{"formula": "InGa3N4", "sg": "Amm2", "xc": "PBE", "volume [Å^3/atom]": 12.8}